Calculations on a Zn atom (bonded to 4 O; 3.65 Å from the defect) at an O vacancy holding two H (charge +2; as one H on metal and a hydroxyl; the missing O was bonded to 4 Zn; nearest metals Zn at 1.7 Å, Zn at 2.0 Å, Zn at 2.2 Å, Zn at 2.6 Å and In at 3.1 Å) in a-In-Zn-O (cation ratio In:Zn = 1:5) with LAK on r2SCAN geometries (remark: such values missed their lab check; a learned potential made the glass; includes a lasting rearrangement of the glass) yield a quadrupole coupling C_Q of ⁶⁷Zn of 14.4 MHz.
With r2SCAN molecular dynamics, we obtain for the Se primary knock-on atom (PKA) in tungsten diselenide (2H stacking, PKA with 3 bonded W, 150-atom cell, 0 K, lattice from r2SCAN+rVV10, launched along [0.8 -1 0.2 -0.14] (60° from a bonded neighbour), path 1.5 Å from the Se atom 3.0 Å in front) (remark: not checked against measurements; may be off, as a trajectory didn't conserve energy well) a threshold displacement energy (for any lasting damage) of 15.0 eV and a threshold displacement energy (for a Frenkel pair, not necessarily of the struck atom) of 15.0 eV.